DFT results

* Na2CuP [Cmcm], (100)-oriented surface: r2SCAN meta-GGA surface energy σ 0.45 J m⁻²
* Bi2GeS4 [R-3m], (0001)-oriented surface: r²SCAN+rVV10 surface energy σ 0.14 J m⁻²
* Pd5Sn2 [Ibam], (130)-oriented surface: r2SCAN meta-GGA surface energy σ 1.20 J m⁻²
* BaPbBr2F2 [P4mm], (110)-oriented surface: r2SCAN meta-GGA surface energy σ 0.36 J m⁻²
* Ta3As [P42/nbc], (110) surface: r2SCAN meta-GGA surface energy σ 1.82 J m⁻²
* Co2MnSn [Fm-3m], (110) surface: r2SCAN meta-GGA surface energy σ 1.75 J m⁻²
* Ag2BiCuO4 [P1], (1-10)-oriented surface: r2SCAN meta-GGA surface energy σ 0.59 J m⁻²
* ReGe2 [C2/m], (40-1)-oriented surface: RPBE surface energy σ 1.32 J m⁻²
* Ho6TlGa2 [Immm], (010) surface: r2SCAN meta-GGA surface energy σ 1.31 J m⁻²
* CuV2Te4 [Pm], (111)-oriented surface: r²SCAN+rVV10 surface energy σ 0.54 J m⁻²
* SbPO2F6 [P-1], (101)-oriented surface: r²SCAN+rVV10 surface energy σ 0.11 J m⁻²
* Sr2NbMoO6 [C2/m], (31-1) surface: r²SCAN+rVV10 surface energy σ 1.70 J m⁻²
* Nb2Mn3Al [P63/mmc], (0001)-oriented surface: r2SCAN meta-GGA surface energy σ 2.24 J m⁻²
* Bi2GeO5 [Cmc21], (111)-oriented surface: r²SCAN+rVV10 surface energy σ 1.07 J m⁻²
* Pd13B2 [P-1], (111)-oriented surface: r2SCAN meta-GGA surface energy σ 1.69 J m⁻²
* Nb2N3 [Pnma], (201)-oriented surface: r2SCAN meta-GGA surface energy σ 1.89 J m⁻²
* CaCu3Al2 [P6/mmm], (10-10)-oriented surface: r2SCAN meta-GGA surface energy σ 1.26 J m⁻²
* thorium digermanide [Cmmm], (041)-oriented surface: DFT (PBEsol) surface energy σ 1.22 J m⁻²
* GaGeO2 [R-3m], (0001)-oriented surface: r2SCAN meta-GGA surface energy σ 0.52 J m⁻²
* strontium indium sulfide [Pnma], (201)-oriented surface: r²SCAN+rVV10 surface energy σ 0.79 J m⁻²
* Li2PtSb [F-43m], (331)-oriented surface: r²SCAN+rVV10 surface energy σ 0.91 J m⁻²
* Sr2Nb5O9 [P4/mmm], (001) surface: DFT (PBEsol) surface energy σ 1.08 J m⁻²
* Sr2Zr7O16 [R-3], (11-23)-oriented surface: r2SCAN meta-GGA surface energy σ 0.94 J m⁻²
* Pd20Sb7 [R-3], (0001) surface: r²SCAN+rVV10 surface energy σ 1.51 J m⁻²
* ordered Mg0.75Cd0.25S [P-43m], (210)-oriented surface: r²SCAN+rVV10 surface energy σ 0.96 J m⁻²
* pentavanadium trisilicide [I4/mcm], (112)-oriented surface: DFT (PBEsol) surface energy σ 2.74 J m⁻²
* Al12Pb [I4/mmm], (310)-oriented surface: r2SCAN meta-GGA surface energy σ 0.84 J m⁻²
* Ca2PdGe3 [P6/mmm], (20-21)-oriented surface: r2SCAN meta-GGA surface energy σ 0.88 J m⁻²
* CsCu3O2 [P-3m1], (0001)-oriented surface: r2SCAN meta-GGA surface energy σ 0.29 J m⁻²
* NiAs-type AuSn, (11-24)-oriented surface: RPBE surface energy σ 0.45 J m⁻²
* Mn3FeGe2 [Cm], (001)-oriented surface: r2SCAN meta-GGA (remark: perhaps lowered by a distortion) surface energy σ 1.11 J m⁻²
* Zr4PdSi [P4/mcc], (201)-oriented surface: r2SCAN meta-GGA surface energy σ 1.98 J m⁻²